First-principles data

KZn2BO3Br2 (space group R32) was studied in MS1, where its conduction-band effective mass equals 0.46 m₀.
Within r2SCAN, vanadium disilicide (space group #63) (using the TiSi$_{2}$ cell parameters) is found to have a mean nearest-neighbour (NN) spacing of 2.497 Å and an average V-site bond length (10 nearest neighbors) of 2.655 Å.
CuAsO4 (space group I-4) was studied in mTASK (remark: doubtful), where its conduction-band effective mass equals 4.35 m₀.
MoCs$_{2}$OF$_{5}$ (space group #107) (-3.6% isotropic strain within the (001) plane) was studied in PET-OMat-S+D3(BJ) (machine-learned potential), where its strain energy E$_{s}$ equals 3.690 meV per atom and its mean biaxial stress (tension positive) equals -0.791 GPa.